With DFT (PBE), we obtain for Ti5SiN8 (No. 216) (-2% biaxial strain in the (001) plane) a calculated band-gap energy of 0.33 eV. In the lab, unstrained AgInS2 (tetragonal chalcopyrite, I-42d) shows a band gap of 1.87 eV. Calculations on chalcopyrite AgInS2 (No. 122) (-3% biaxial strain in the (110) plane) with HSE06@PBE yield a calculated band-gap energy of 1.44 eV.